{"formula": "Cu₂InAlSe₄", "sg": "#82", "case": "-3% uniaxial strain along [100]", "xc": "GGA-PBE", "remark": "doubtful: it includes the strain energy of another functional's geometry", "elastic strain energy [meV/atom]": 5.794}
{"formula": "phi-AgIn2", "sg": "I4/mcm", "case": "+3.6% biaxial strain in the (100) plane, other dimensions held", "xc": "MACE-MPA-0 (machine-learned potential)", "elastic strain energy [meV/atom]": 15.47, "average in-plane normal stress (+ tensile, − compressive) [GPa]": 2.630}
{"formula": "ordered Hf₀.₅Zr₀.₅Si", "sg": "#26", "case": "+3.6% shear strain between [001] and [010]", "xc": "PET-OMAD-S (machine-learned potential)", "elastic strain energy [meV/atom]": 6.533, "shearing stress (τ) [GPa]": 3.373}
{"formula": "phenacite-type Ge₃N₄", "case": "+1.5% biaxial strain in the (0001) plane", "xc": "GGA-PBEsol", "elastic strain energy [meV/atom]": 6.986, "average in-plane normal stress (+ tensile, − compressive) [GPa]": 5.922}
{"formula": "ZrHfGeN", "sg": "#160", "case": "-1.5% uniaxial strain along [0001]", "xc": "PET-OMat-S (machine-learned potential)", "elastic strain energy [meV/atom]": 0.922, "σ (uniaxial, tension positive) [GPa]": -1.230}
{"formula": "GeSiO4", "sg": "Cmmm", "case": "+1% uniaxial strain along [001]", "xc": "rigid-ion Morse (force field)", "elastic strain energy [meV/atom]": 1.124, "σ (uniaxial, tension positive) [GPa]": 4.017}
{"formula": "NiCo2As2Cl2", "sg": "Cm", "case": "+2.25% shear strain between [010] and [001]", "xc": "PET-OMat-S (machine-learned potential)", "elastic strain energy [meV/atom]": 0.632, "shearing stress (τ) [GPa]": 0.514}
{"formula": "Pt₂Pd₂GeSi₃", "sg": "#6", "case": "-2% biaxial strain in the (001) plane", "xc": "PET-OMAD-S (machine-learned potential)", "elastic strain energy [meV/atom]": 8.468, "average in-plane normal stress (+ tensile, − compressive) [GPa]": -4.472}
{"formula": "TaNbAsP", "sg": "#44", "case": "-1.6% biaxial strain in the (100) plane", "xc": "GGA-PBEsol", "elastic strain energy [meV/atom]": 8.793, "average in-plane normal stress (+ tensile, − compressive) [GPa]": -5.298}
{"formula": "Mn₆FeNi₇", "sg": "#123", "case": "-4.5% biaxial strain in the (001) plane", "xc": "SevenNet-0 (machine-learned potential)", "elastic strain energy [meV/atom]": 10.67, "average in-plane normal stress (+ tensile, − compressive) [GPa]": -3.242}
{"formula": "ordered Hf₀.₅Ti₀.₅Ge", "sg": "#51", "case": "+3% biaxial strain in the (001) plane", "xc": "PET-OMAD-S (machine-learned potential)", "elastic strain energy [meV/atom]": 19.74, "average in-plane normal stress (+ tensile, − compressive) [GPa]": 5.871}
{"formula": "CsAlO₂", "sg": "#227", "case": "+2% biaxial strain in the (001) plane, other dimensions held", "xc": "GGA-PBEsol", "elastic strain energy [meV/atom]": 7.953, "average in-plane normal stress (+ tensile, − compressive) [GPa]": 3.884}
{"formula": "TiHf₃C₃N", "sg": "#160", "case": "+1% biaxial strain in the (0001) plane", "xc": "SevenNet-0 (machine-learned potential)", "elastic strain energy [meV/atom]": 3.237, "average in-plane normal stress (+ tensile, − compressive) [GPa]": 4.368}
{"formula": "PtS₂", "sg": "#164", "case": "+1% biaxial strain in the (0001) plane", "xc": "PBE+D3(BJ)", "elastic strain energy [meV/atom]": 2.536, "average in-plane normal stress (+ tensile, − compressive) [GPa]": 2.381}
{"formula": "Hf3ZrO8", "sg": "Pmm2", "case": "-1.2% biaxial strain in the (100) plane", "xc": "GGA-PBE", "elastic strain energy [meV/atom]": 3.014, "average in-plane normal stress (+ tensile, − compressive) [GPa]": -3.395}
{"formula": "TaCo3", "sg": "R-3m", "case": "+3% uniaxial strain along [0001]", "xc": "MACE-MPA-0 (machine-learned potential)", "elastic strain energy [meV/atom]": 10.30, "σ (uniaxial, tension positive) [GPa]": 8.859}
{"formula": "SnSi4Ge5", "sg": "R3m", "case": "-1.5% biaxial strain in the (10-10) plane, other dimensions held", "xc": "PET-OMat-S (machine-learned potential)", "elastic strain energy [meV/atom]": 5.497, "average in-plane normal stress (+ tensile, − compressive) [GPa]": -2.613}
{"formula": "NiCu₃Al₄", "sg": "#47", "case": "+1.2% uniaxial strain along [100]", "xc": "PET-OMat-S (machine-learned potential)", "elastic strain energy [meV/atom]": 0.126, "σ (uniaxial, tension positive) [GPa]": 0.255}
{"formula": "Cu₂CoSnS₄", "sg": "#42", "case": "+3% uniaxial strain along [001], other dimensions held", "xc": "SevenNet-0 (machine-learned potential)", "elastic strain energy [meV/atom]": 4.202, "σ (uniaxial, tension positive) [GPa]": 2.271}
{"formula": "Tl₃GeF₇", "sg": "#127", "case": "+1.6% biaxial strain in the (001) plane", "xc": "PET-MAD-S 1.6 (machine-learned potential)", "elastic strain energy [meV/atom]": 1.054, "average in-plane normal stress (+ tensile, − compressive) [GPa]": 0.611}
{"formula": "GeSe", "case": "two-dimensional crystal, +1.6% uniaxial strain in its plane, at right angles to a shortest lattice vector", "xc": "PET-OMAD-S (machine-learned potential)", "elastic strain energy [meV/atom]": 1.459, "σ2D (uniaxial, tensile positive) [N/m]": 0.511}
{"formula": "SiO2", "sg": "Cc", "case": "+3% uniaxial strain along [010]", "xc": "GGA-PBE", "elastic strain energy [meV/atom]": 1.289, "σ (uniaxial, tension positive) [GPa]": 0.948}
{"formula": "Sr₂NbTiO₆", "sg": "#123", "case": "+1% biaxial strain in the (001) plane", "xc": "PET-OMat-S (machine-learned potential)", "elastic strain energy [meV/atom]": 2.680, "average in-plane normal stress (+ tensile, − compressive) [GPa]": 3.259}
{"formula": "gamma-Si₃N₄", "case": "+1.6% biaxial strain in the (110) plane, other dimensions held", "xc": "PET-OMAD-S (machine-learned potential)", "elastic strain energy [meV/atom]": 10.27, "average in-plane normal stress (+ tensile, − compressive) [GPa]": 11.87}